Calculated properties

PET-OMAD-S (machine-learned potential) predicts that AgAu<sub>3</sub>Al (Cm) has a VRH shear modulus G of 20.37 GPa, an aggregate Young's modulus Y (VRH) of 58.18 GPa, a highest Γ-point phonon frequency of the simulation cell of 207.9 cm^-1, a Poisson's ratio (Voigt–Reuss–Hill average) of 0.428, an isotropic aggregate V<sub>P</sub> of 3.317 km/s and a transverse acoustic velocity v<sub>T</sub> in polycrystalline form of 1.179 km/s.
MACE-MPA-0 (machine-learned potential) gives LiSr<sub>2</sub>AgP<sub>2</sub> (P-6m2) a VRH shear modulus G of 31.75 GPa, an aggregate Young's modulus Y (VRH) of 79.17 GPa, a C11 of 109.8 GPa, a C12 of 37.74 GPa, a C13 of 28.53 GPa and a C33 of 72.01 GPa.
MACE-MPA-0 (machine-learned potential) predicts that InAl4P4As (R3m) has a VRH shear modulus G of 39.39 GPa, an aggregate Young's modulus Y (VRH) of 102.8 GPa, a C11 of 150.4 GPa, a C12 of 61.14 GPa, a C13 of 51.01 GPa and a C33 of 161.4 GPa.
r²SCAN predicts that ordered Mg<sub>0.75</sub>Cd<sub>0.25</sub>Se (Cm) has a VRH shear modulus G of 16.79 GPa, an aggregate Young's modulus Y (VRH) of 45.36 GPa, a highest Γ-point phonon frequency of the simulation cell of 312.3 cm^-1, a CdSe–MgSe mixing energy (P63mc endmembers as reference) of 2.487 meV/atom, a Poisson's ratio (Voigt–Reuss–Hill average) of 0.351 and an isotropic aggregate V<sub>P</sub> of 4.340 km/s.